Formula  Symmetry  Method  Result
Y3O3Te  R-3  r²SCAN  ab-plane effective electron mass 0.54 mₑ; electron effective mass me* along the c direction 2.5 mₑ
Ru2AsP3  Pm, No. 6  r²SCAN  electron effective mass m* along a direction tilted 9° from the reciprocal axis a* 0.43 mₑ; electron effective mass along [010] 0.74 mₑ; effective electron mass at 9° to the c direction 1.8 mₑ
CsLiGd2S4  Cmcm, No. 63  r²SCAN+rVV10  electron effective mass along a 0.36 mₑ; electron effective mass along [010] 0.99 mₑ; electron effective mass me* along the c direction 1.9 mₑ
NiMn(OH)2Cl2  P3m1  r²SCAN+U+rVV10  ab-plane effective electron mass 3.2 mₑ